Calculated properties

4H-SiC (space group P63mc), oxygen-aluminum pair (O_i–Al_Si), 4H polytype, charge 0, spin 1/2, on the quasi-cubic site of Si, about Cs symmetry, nucleus: C with 4 Si at 1.86 to 1.90 Å, 2.84 Å from the atom with the most spin, mean of 2 alike
functional: PBEsol on HSE06 geometries
isotropic ¹³C hyperfine coupling constant: 16.4 MHz
¹³C anisotropic hyperfine parameter b (A∥ = a + 2b): 4.34 MHz
spin density integrated over the atom's Voronoi cell: 0.041 electrons

aqueous cleavage of the Si-O bond of SiF2-O in the ring SiF2O(SiH2O)3 (a cluster model of SiO2) by HF, 3 additional explicit water molecules, 1 M etchant, associative mechanism
functional: PBE0-D3(BJ)/SMD//B3LYP-D4
remark: this method missed its lab check
ΔG of adduct intermediate IM4 with respect to the separate reactants at 25 °C: 40.5 kJ/mol
G_rel of the 4th TS (Si–O bond-breaking step, 25 °C, separated reactants as reference): 47.1 kJ/mol
free energy of the product complex with respect to the isolated reactants at 25 °C: 29.4 kJ/mol